{"formula": "Cr3Si-type Nb₃Pt", "case": "Rh_{Pt} center, 1 out of 8", "xc": "r²SCAN", "density of states within about 0.4 eV of the Fermi energy [states/eV per atom]": 1.038}